Simulation summary

Formula  Symmetry  Functional  Result
C$_9$H$_{14}$N$_2$O$_2$  P-1  r2SCAN+SOC  valence spin splitting 0.00 meV; valence spin splitting coefficient α 0.00 eV Å; conduction spin splitting 0.00 meV; conduction spin splitting coefficient α 0.00 eV Å
BrCs$_3$H$_2$  P-3m1  r2SCAN+SOC  valence spin splitting 0.00 meV; valence spin splitting coefficient α 0.00 eV Å; conduction spin splitting 0.00 meV; conduction spin splitting coefficient α 0.00 eV Å
F$_5$KLiTl  C2/c  r2SCAN+SOC  valence spin splitting 0.00 meV; valence spin splitting coefficient α 0.00 eV Å; conduction spin splitting 0.00 meV; conduction spin splitting coefficient α 0.00 eV Å
Br$_2$CaN$_2$  C2/m  r2SCAN+SOC  valence spin splitting 0.00 meV; valence spin splitting coefficient α 0.00 eV Å; conduction spin splitting 0.00 meV; conduction spin splitting coefficient α 0.00 eV Å
Ga$_3$I$_4$Tl  Cmmm  r2SCAN+SOC  valence spin splitting 0.00 meV; valence spin splitting coefficient α 0.00 eV Å; conduction spin splitting 0.00 meV; conduction spin splitting coefficient α 0.00 eV Å
MoNa$_2$O$_6$Se  P2$_1$3  r2SCAN+SOC  valence spin splitting 15 meV; valence spin splitting coefficient α 0.09 eV Å; conduction spin splitting 3 meV
C14H19BO4  P21  r2SCAN+SOC  valence spin splitting 1 meV; conduction spin splitting 0.00 meV
CaCdP$_2$Sr  Cmc2$_1$  r2SCAN+SOC  valence spin splitting 8 meV; valence spin splitting coefficient α 0.36 eV Å; conduction spin splitting 0.00 meV
Rb4CaCd3Cl12  Im-3m  r2SCAN+SOC  valence spin splitting 0.00 meV; valence spin splitting coefficient α 0.00 eV Å; conduction spin splitting 0.00 meV; conduction spin splitting coefficient α 0.00 eV Å
CuC$_5$N$_2$H$_5$I  P-1  r2SCAN+SOC  valence spin splitting 0.00 meV; valence spin splitting coefficient α 0.00 eV Å; conduction spin splitting 0.00 meV; conduction spin splitting coefficient α 0.00 eV Å
BCa$_2$HN$_2$  Pnma  r2SCAN+SOC  valence spin splitting 0.00 meV; valence spin splitting coefficient α 0.00 eV Å; conduction spin splitting 0.00 meV; conduction spin splitting coefficient α 0.00 eV Å
Cs2PbBr2F2  I4/mmm  r2SCAN+SOC  valence spin splitting 0.00 meV; valence spin splitting coefficient α 0.00 eV Å; conduction spin splitting 0.00 meV; conduction spin splitting coefficient α 0.00 eV Å